First-principles data

compound & space group & system & method & remark & result \\
\hline
TaPt8 & I4/mmm & (110) surface, 5.9 Å film & EAM (force field) & - & surface energy γ 1.9 J/m^2 \\
PbMn$_2$Br$_6$ & - & Te-on-Br substitution (Te$_\text{Br}$) (next to 3 Mn) in a sheet, 1 out of 18 & HSE03 & - & E$_{vac}$ − E$_{VBM}$ 6.2 eV \\
LaVN$_2$ & P3$_1$21, No. 152 & (10-10) surface plane, t$_{film}$ = 16.0 Å & HSE12s & doubtful & workfunction 2.9 eV \\
ordered TiTa$_{0.5}$Nb$_{1.5}$ & P-1, No. 2 & - & PET-OMat-S (machine-learned potential) & - & volume per atom 18 Å3/atom \\
Ru$_2$PtNiAl$_4$ & P4/mmm, No. 123 & - & PBEsol+DMFT & - & highest long-lived on-site d-electron moment in the paramagnetic (PM) phase 0.050 μB; maximum equal-time d-shell moment 1.343 μB \\
TiCu$_3$O$_4$ & Cm, No. 8 & - & HISS & - & density of states within about 0.2 eV of the Fermi energy 0.200 states/eV per atom \\
InAu$_2$Sb & P-6m2, No. 187 & - & r2SCAN & - & density of states within about 0.2 eV of the Fermi energy 0.326 states/eV per atom; mean magnitude of the group velocity on the Fermi surface 9.691 10⁵ m/s \\
LaLuO$_3$ & Pnma, No. 62 & Sr-on-La substitution (Sr$_\text{La}$), 1 out of 8 & r2SCAN & - & cell length a 5.998 angstrom; unit-cell parameter b 8.359 angstrom; c 5.826 angstrom; average distance from the impurity site to the 8 nearest atoms 2.752 angstrom; relative variation of the volume per atom -0.188 % \\
YMnCrSi$_2$ & I-4m2, No. 119 & neutral Y on the Cr site (Y$_\text{Cr}$), 25-atom host supercell & PBEsol & - & density of states within about 0.4 eV of the Fermi energy 0.833 states/eV per atom; spin polarization around the Fermi energy -18.02 %; total spin moment per cell 1.348 μB; highest spin moment of any atom 2.041 μB \\
HfZrTiTe$_6$ & P3m1, No. 156 & neutral Zr self-interstitial (Zr$_\text{i}$), 36-atom supercell, referenced to the pure elements & r²SCAN+D3(BJ) & - & energy of formation -1.1 eV \\
ScAs & P6$_3$/mmc, No. 194 & neutral As self-interstitial (As$_\text{i}$), 32-atom host supercell & PBEsol & - & density of states within about 0.4 eV of the Fermi energy 0.247 states/eV per atom \\
Sc5AsSe4 & Immm & neutral As-on-Se antisite (site 1 of 2), 30-atom cell, from the pure elements & r2SCAN & - & energy of formation 0.2 eV \\
Ag5Cu4 & P31m & neutral Ag vacancy (next to 6 Ag and 6 Cu), 27-atom cell, Ag-rich & HSE06 & doubtful: it includes the strain energy of another functional's geometry & energy of formation 0.7 eV \\
TaTi$_2$O$_6$ & P4$_2$/mnm, No. 136 & (001) surface plane, t$_{film}$ = 13.4 Å & r2SCAN & - & ⟨d$_{NN}$⟩ 1.933 angstrom; slab thickness between the outermost nuclei 11.91 angstrom; shortest interatomic distance d$_{min}$ 1.876 angstrom \\
Pt$_4$PdAu & P4/mmm, No. 123 & - & PBEsol & - & density of states within about 0.2 eV of the Fermi energy 1.461 states/eV per atom; polycrystalline shear modulus in the Voigt-Reuss-Hill approximation 60.73 GPa; modulus of elasticity (Hill average) 168.7 GPa; C11 361.4 GPa; C12 182.7 GPa; C13 221.2 GPa \\
Mo$_9$Pt$_2$Ag & P2/m, No. 10 & - & PBEsol & - & density of states within about 0.4 eV of the Fermi energy 0.783 states/eV per atom \\
Li$_2$MgTiO$_4$ & I-4m2, No. 119 & (100) surface plane, t$_{film}$ = 6.0 Å & HSEsol & - & calculated E$_g$ 3.6 eV \\
Hf$_3$Zr$_2$C$_3$N$_2$ & Cm, No. 8 & - & PBEsol & - & density of states within about 0.4 eV of the Fermi energy 0.223 states/eV per atom \\
G-phase Ti$_6$Ni$_7$Al$_{16}$ & - & neutral Ni vacancy (V$_\text{Ni}$) (site 1 of 2), 29-atom host supercell & PBEsol+DMFT & - & highest long-lived on-site d-electron moment in the paramagnetic (PM) phase 0.178 μB; maximum equal-time d-shell moment 1.659 μB \\
Cs$_4$HgP$_2$ & R-3m, No. 166 & (11-20) surface plane, t$_{film}$ = 15.3 Å & vdW-DF3-opt2 & - & calculated E$_g$ 0.2 eV \\
Sc$_3$SnO & P4/mbm, No. 127 & (100) surface plane, t$_{film}$ = 12.3 Å & PBEsol & - & calculated E$_g$ 0.0 eV \\
Co$_3$PtNi$_2$ & - & slab model of the (100) surface, film thickness ~11 Å, plane indexed on the ordered lattice, Pd replacing the outermost Ni atoms & HISS & - & calculated E$_g$ 0.0 eV \\
ordered Cs$_{0.5}$Rb$_{0.5}$NaSe & P4mm, No. 99 & neutral Rb vacancy (V$_\text{Rb}$), 24-atom host supercell & AM05 & doubtful: the moment doesn't fit the electron count, so bands are partly filled on this k-mesh & total spin moment per cell 0.741 μB; highest spin moment of any atom 0.111 μB \\
ordered CuAlSe$_{1.5}$Te$_{0.5}$ & C2, No. 5 & P-on-Se substitution (P$_\text{Se}$) (site 2 of 2), 1 out of 12 & HSE06 & - & substitution energy 1.8 eV \\
In$_2$Ga$_2$Al$_3$N$_7$ & Cm, No. 8 & neutral Al on the In site (Al$_\text{In}$) (site 1 of 2), 28-atom supercell, referenced to the pure elements & LAK & doubtful: it includes the strain energy of another functional's geometry & energy of formation -3.3 eV \\
Mg$_2$Sc$_3$Hf & P4/mmm, No. 123 & - & PBEsol & - & density of states within about 0.4 eV of the Fermi energy 1.118 states/eV per atom; polycrystalline shear modulus in the Voigt-Reuss-Hill approximation 35.38 GPa; modulus of elasticity (Hill average) 88.19 GPa; C11 112.7 GPa; C12 18.56 GPa; C13 45.99 GPa \\
ordered InCl$_{0.6}$I$_{0.4}$ & C2/m, No. 12 & (010) surface plane, t$_{film}$ = 4.8 Å & HSE06 & - & E$_{vac}$ − E$_{VBM}$ 5.6 eV \\
K$_3$PdH$_5$ & P4/mbm, No. 127 & neutral Pd vacancy (V$_\text{Pd}$), 36-atom supercell, referenced to the pure elements & LAK & doubtful: it includes the strain energy of another functional's geometry & energy of formation 3.7 eV \\
rhombohedral BiAlO$_3$ & - & - & PBEsol & - & volume per atom 11 Å3/atom \\
Mg$_4$Zn$_3$ & P6/mmm, No. 191 & In-on-Mg substitution (In$_\text{Mg}$) (14-fold site), 1 out of 24 & MS-B86bl & - & density of states within about 0.4 eV of the Fermi energy 0.312 states/eV per atom \\
BeAg2I4 & I-42m & (101) surface, 11.2 Å film & LDA & doubtful: it includes the strain energy of another functional's geometry & surface energy γ 0.2 J/m^2 \\
Zr$_2$VFe$_3$ & P6$_3$/mmc, No. 194 & (10-10) surface plane, t$_{film}$ = 4.3 Å & PBEsol & doubtful & surface energy γ 2.6 J/m^2 \\